With DFT (PBEsol), we obtain for a sheet of WSeTe a density of states N(E) averaged over approximately EF ± 0.2 eV of 0.259 states/eV per atom.